First-principles data

Gd-doped layered hexagonal GaN (8.33% of cation sites, layers held flat), film constrained in plane to the (0001) net of the wurtzite phase, equibiaxial strain +2%, alloy modeled by one Ga₄₄Gd₄N₄₈ SQS; DFT-r2SCAN (remark: not checked against measurements); ΔE vs. wurtzite film 423.1 meV per formula unit
isolated system of one neutral ruthenium atom and one neutral tungsten atom, Φ = V/VC, with VC the bare-nucleus Coulomb repulsion, lowest electronic state found; scalar-relativistic r²SCAN (remark: not checked against measurements); screening function φ(0.8 Å) 0.0109; screening function φ(0.9 Å) 0.00714; screening function φ(1 Å) 0.00468
gallium arsenide [F4̄3m, cubic], Be substituting for Ga at the As core of a 90° Shockley partial, Burgers vector 1/6⟨112⟩, line along ⟨110⟩, glide plane (111), core structure: glide set, with the double-period reconstruction, one defect per 16.0 Å of line; DFT-r2SCAN (remark: this method missed its lab check in Si; includes the potential of a charged line, which depends on the cell); dislocation binding energy for a Fermi level 0.2 eV above the valence band maximum, positive if attractive 0.39 eV; dislocation binding energy for a Fermi level 0.82 eV above the valence band maximum, positive if attractive 0.39 eV
an isolated pair of neutral P and Fe atoms, lowest electronic state found, head-on collision, by centre-of-mass energy; scalar-relativistic Hartree-Fock (remark: not checked against measurements); r_min at 1 eV 1.997 Å; r_min at 3 eV 1.765 Å; r_min at 10 eV 1.461 Å; r_min at 30 eV 1.176 Å; r_min at 100 eV 0.900 Å; r_min at 300 eV 0.685 Å
hydroxylated α-cristobalite SiO₂(101) (single silanols, 4.9 OH/nm²), Ge atom (in GeH2; bonded to 2 H, and to O and Si of the surface) of reacted GeH2 (turned into GeH3O (with OH from the slab, on Si)), areal coverage of 0.61 per square nanometer; r²SCAN on r²SCAN+rVV10 geometries (remark: other products may be lower); ground-state q_Bader(Ge) 1.09 e; net Bader charge of the core-ionized germanium atom, core-hole charge included 0.92 e; increase in the adsorbate's Bader electron population with the core hole (an overestimate of the charge transfer) 0.77
clean (111) facet of Cu, reaction [C4H9O3P]H* + Hf(MeCp)2Me(OMe) → [C4H9O3P]Hf(MeCp)2(OMe)* + CH4 (Hf(MeCp)2Me(OMe) = methoxo(methyl)bis(methylcyclopentadienyl)hafnium) at a full inhibitor layer of butylphosphonic acid (bound by BuPO3H2 → PC4H10O3* + ½ H2; 5.4 per nm²), less one molecule per cell,, surface cell area 1.48 nm², p = 10 Pa; transition-state theory on optB88-vdW//r²SCAN+rVV10 (remark: not checked against measurements; the reference layer relaxed to a lower form; with estimated vibrations); Arrhenius activation energy of the reaction from the adsorbed state at 250 °C 2.25 eV; log10 of the first-order rate constant for reaction of the adsorbed species, in s⁻¹, at 250 °C -10.1; common logarithm of the rate coefficient for the reverse process (per second) at 250 °C 5.1; log10 of the reactive uptake coefficient at 250 °C -22.1
ferroelectric orthorhombic phase of HfO₂ with 6.25% Ce on cation sites, the dopants filling neighbouring cation layers perpendicular to [010] one after another, shift-across path via Pbcm (O crosses the cation planes), homogeneous reversal, Hf₃₀Ce₂O₆₄ cell, zero stress; DFT-PBEsol (remark: the same calculation in r2SCAN+rVV10 missed its lab check; real films switch at far lower fields); intrinsic coercive field for forward switching, from the steepest slope of the energy path 17.2 MV/cm; intrinsic coercive field for backward switching, from the steepest slope of the energy path 17.2 MV/cm
stack of two identically oriented 1H-WSe₂ monolayers with no lateral offset, at 8 GPa vertical pressure, sites listed from the bottom up, capitals for anions; rev-vdW-DF2 (remark: not checked against measurements; sensitive to the choice of valence shells); stacking energy (enthalpy) relative to AbA BcB 345.92 meV per unit cell; vertical distance between the nearest atomic planes of adjacent layers 3.248 Å